SnCu3 (space group #194) by WC -> average DOS within approximately ±0.2 eV of the Fermi level 0.260 states/eV per atom
AlZn4Pt2Si (space group #187) by r²SCAN+SOC -> average DOS within approximately ±0.2 eV of the Fermi level 0.144 states/eV per atom